Simulation summary

GdPaRu<sub>2</sub> (P4/mmm)
functional: r²SCAN
Fermi-level density of states g(E<sub>F</sub>) in the presence of SOC: 0.75 per eV per atom

YBr<sub>3</sub> (R-3)
functional: r²SCAN+rVV10
electron effective mass: 2.00 m_0

Ba<sub>6</sub>IrF (R-3)
functional: r²SCAN
magnetic moment per atom: 0.01 μB per atom

Cs2Ga3 (I4/mmm)
functional: r²SCAN
electron occupation of the 5p subshell per cesium atom: 5.9
centre of gravity of the occupied Cs 5p states with respect to the top of the valence band: -10.78 eV
electron occupation of the 4s subshell per gallium atom: 1.2
centre of gravity of the occupied Ga 4s states with respect to the top of the valence band: -5.95 eV
electron occupation of the 4p subshell per gallium atom: 2.3
centre of gravity of the occupied Ga 4p states with respect to the top of the valence band: -2.70 eV

La<sub>2</sub>Ag<sub>2</sub>Ga<sub>3</sub> (C2/m)
functional: r²SCAN
orbital-resolved DOS at E<sub>F</sub> for La 5d (eV⁻¹ per La atom): 0.84
orbital-resolved DOS at E<sub>F</sub> for La 4f (eV⁻¹ per La atom): 0.095
orbital-resolved DOS at E<sub>F</sub> for Ag 4d (eV⁻¹ per Ag atom): 0.075
orbital-resolved DOS at E<sub>F</sub> for Ga 4s (eV⁻¹ per Ga atom): 0.035
orbital-resolved DOS at E<sub>F</sub> for Ga 4p (eV⁻¹ per Ga atom): 0.50

Ni<sub>2</sub>PtSe<sub>6</sub> (C2/m)
functional: r²SCAN+rVV10
V/N: 19.0 A^3/atom

Ce5Cr2S12 (C2/m)
functional: r²SCAN
density of states at the Fermi energy: 1.04 per eV per atom

Mg<sub>2</sub>In<sub>3</sub>Ga<sub>2</sub> (P-1)
functional: r²SCAN
44 component of the elastic stiffness tensor in Voigt notation: 21.2 GPa
55 component of the elastic stiffness tensor in Voigt notation: 25.2 GPa
66 component of the elastic stiffness tensor in Voigt notation: 20.3 GPa
14 component of the elastic stiffness tensor in Voigt notation: 0.5 GPa
15 component of the elastic stiffness tensor in Voigt notation: -3.1 GPa
16 component of the elastic stiffness tensor in Voigt notation: 5.7 GPa